First-principles data

thermal ALD of Ru on Ru(0001) from Ru(acac)3, then AlH3(N(CH3)3) (doses: 10 Pa for 2 s then 100 Pa for 10 s, with 5 s purges, acac: acetylacetonate) was studied in a mean-field microkinetic model on optB88-vdW//rev-vdW-DF2 (worse than guessing on published processes) (remark: this model missed its lab check; the model has no sink for the precursor's carbon, so any that stays limits growth; the cycles deposit an excess of the co-reactant's metal, with solid Al2O3 favoured; the co-reactant alone keeps depositing its own metal), where its net Ru growth per cycle (100 °C) equals 0.00 atoms/nm².